First-principles data

* Ti$_3$In (Pm$\bar{3}$m): WC (remark: doubtful) mean Fermi velocity ⟨v$_F$⟩ 1.917 10⁵ m/s
* CaZrPd$_2$ (P4/mmm): HSE (remark: doubtful) mean Fermi velocity ⟨v$_F$⟩ 5.455 10⁵ m/s